Simulation summary

| Compound | Space group | System | Method | Remark | Result | measured |
|---|---|---|---|---|---|---|
| TaO | R3̄m, No. 166 | at a pressure of 4 GPa | HISS | without LO-TO splitting | top zone-centre optical mode 429 cm-1 | - |
| Sn₂ZnZr | P4/mmm, No. 123 | - | GGA-PBEsol | without LO-TO splitting | top zone-centre optical mode 186 cm-1 | - |
| ordered CsSnBrCl₁.₅I₀.₅ | Amm2, No. 38 | - | LDA | - | heat of formation -1.52 eV atom⁻¹ | - |
| Cu₄YLi | F4̄3m, No. 216 | - | r²SCAN | without LO-TO splitting | top zone-centre optical mode 323 cm-1 | - |
| AgMnInS3 | P1 | - | HSE | - | calculated energy gap 1.73 eV | - |
| ordered Ca₀.₅Sr₀.₅Se₀.₅Te₀.₅ | R3m, No. 160 | - | r²SCAN | - | me* 0.38 mₑ | - |
| InGa3Al4As8 | R3m | - | r²SCAN | - | heat of formation -0.52 eV atom⁻¹ | - |
| Ir₄Al₃Sc | Im3̄m, No. 229 | - | PET-OMAD-S (machine-learned potential) | - | heat of formation -0.95 eV atom⁻¹ | - |
| ZnTe | - | -2.4% [110] uniaxial strain | GGA-PBEsol | - | calculated energy gap 1.17 eV | unstrained ZnTe (cubic, F-43m): band gap 2.26 eV (300 K) |
| In₂Ga₂P₃Bi | R3m, No. 160 | - | HSE | doubtful: it includes the strain energy of another functional's geometry | heat of formation -0.24 eV atom⁻¹ | - |
| Cd₂ZnC₃N₆ | C2/m, No. 12 | +2% (010) biaxial strain, out-of-plane dimension fixed | DD-RSH-CAM | - | calculated lowest direct band-gap energy E_dir 4.544 eV | - |
| MgAgInAl | Cm | - | GGA-PBEsol | - | density 5.501 g/cm^3; ⟨dNN⟩ 2.758 angstrom; a 7.745 angstrom; b 4.488 angstrom; cell length c 5.409 angstrom; conventional unit-cell parameter β 118.4 deg | - |